Simulation summary

harmonic transition-state theory on RPBE//rev-vdW-DF2 gives the reaction Cu(hfac)2* → Cu(CF3C(O)CC(CF3)O)(hfac)* + H* on Al-terminated θ-CuAl2(001) precovered with 1.6 CH3CH(CH2)CH3 per nm² (1.83 nm² cell, hfac: hexafluoroacetylacetonate) (remark: the layer has a lower arrangement that the search missed; the surface itself rearranges; the layer rearranges into a lower form than its reference; may be too fast, as any rise to the separated fragments isn't counted) a log10 of the probability of reaction per impinging gas molecule at 300 °C, provided the layer does not block it of -7.4.
ωB97X-D3(BJ) predicts that the gas-phase protolysis Pt(CH3)3Cp + HI → Pt(CH3)3I + CpH has an entropy change of the reaction at 298 K and 1 bar of 35.6 J/(mol K) and a zero-point energy correction to the reaction enthalpy of 9.6 kJ mol⁻¹.
DFT (r2SCAN) gives the tetragonal (P42/nmc) phase of HfO2 doped with Nd on 6.25% of cation sites, with 1.56% of the O sites vacant for charge compensation (epitaxially strained to the (001) plane of the polar phase at 0% biaxial strain, in its own lowest-energy orientation, single Hf30Nd2O63 SQS) (remark: not checked against measurements; the tetragonal cell is distorted, and is tetragonal only on average) an average high-frequency dielectric constant ε_∞ of 4.69.
DFT (r2SCAN) predicts that the hafnium vacancy next to a tungsten-for-hafnium substitution in baddeleyite-type HfO2 (net spin moment: 0 μB for charge -2, 1 μB for charge -3) (remark: the host also self-traps holes; such values missed their lab check) has a FWHM at 0 K of the luminescence from hole capture by a centre of charge -3 of 0.51 eV.
rev-vdW-DF2 predicts that the band of the bend of H bonded to two Si (mixed with the bend of SiH bonded to two Si; the higher in wavenumber of 2 such; one mode per cell) at the reacting site after the step Cl* + H* → HCl(g) (with both atoms from the first of two neighbouring top atoms that aren't dimerised (SiH-Cl and SiH-H); each site atom also has an outer H) on Si (001) (2×1 phase, H-capped elsewhere) (2.4 nm² surface cell) (remark: not checked against measurements; the product may have lower forms) has an I_IR per cell (E ⊥ surface) of 0.9 km/mol.
DFT (r2SCAN) gives an O atom (bonded to 2 In and 2 Zn; 3.83 Å from the defect) at an O vacancy holding one H (charge -1; as H on metal; the missing O was bonded to 4 Zn; nearest metals Zn at 1.7 Å, Zn at 1.8 Å, Zn at 1.9 Å, Zn at 2.1 Å and Zn at 3.2 Å) in non-crystalline In-Zn oxide of metal composition In:Zn = 1:5 (remark: such values missed their lab check; a learned potential made the glass; it may ionize in a larger cell; metals trap two of the electrons, and in HSE06 such forms are almost never as stable as charge +1) a ¹⁷O quadrupolar coupling constant C_Q of 2.60 MHz and an asymmetry parameter of the nuclear quadrupole interaction of 0.52.
rev-vdW-DF2 predicts that the reaction MoHCp2* → MoCp2* + H* on Si-terminated Mo5Si3(110) has a Mo-H separation at the saddle point for the dissociating bond of 2.32 angstrom, a magnitude of the imaginary vibrational wavenumber at the saddle point, slab kept rigid of 975 cm⁻¹, a net Bader charge of the adsorbate at the transition state of -0.32 e and an E_ZPE(TS) − E_ZPE(IS) of -0.11 eV.
transition-state theory on r2SCAN+rVV10 predicts that a single adsorbed tantalum atom on (110)-oriented copper strained 3% in biaxial tension (remark: not checked against measurements; the adatom is metastable, as it's lower once it enters or rearranges the surface; the prefactor is assumed, and may be tenfold off) has an adatom-surface atom exchange rate per path at 25 °C of 8.3e+09 s⁻¹, an adatom-surface atom exchange rate per path at 100 °C of 2.5e+10 s⁻¹ and an adatom-surface atom exchange rate per path at 250 °C of 8.8e+10 s⁻¹.
ωB97M-V//r2SCAN+rVV10 predicts that InMe3 adsorbed on 4H-SiC(000-1), with one H on each top C atom (molecular adsorbate, areal density 1.02 nm⁻²) (remark: not checked against measurements) has a ΔE_ads (negative means binding) of -0.59 eV.
DD-PBE0 on HSE06 geometries predicts that antisite gallium on the arsenic sublattice next to antisite gallium on the arsenic sublattice in GaAs (charge +1, spin 1/2, about Cs symmetry, nucleus: Ga with 3 As at 2.45 to 2.54 Å and 1 Ga at 2.56 Å, 5.14 Å from the atom with the most spin) (remark: the ground state is unsure) has a net unpaired spin inside the atomic Voronoi polyhedron of -0.007 electrons.
hybrid DFT (HSE06) gives trivalent Ge center back-bonded to two Ge atoms and one O atom near the Ge(001)/HfO2 interface (0.4 Å into the Ge from interface 2, the lower (001) face of Ge against HfO2, total charge 0, reaction: Ge-H + H2O → Ge-OH + H2) (remark: one path at one site in one model; an end point may not be fully relaxed; may include a change elsewhere in the stack; more than one step, with one saddle converged; the path dips below its start; not checked against measurements) an activation energy of the forward reaction of 0.31 eV.
DFT (r2SCAN) gives CoYSi2 (Cmcm, no. 63) (remark: not checked against measurements) an open Fermi surface sheets as a percentage of total Fermi surface area of 100 %.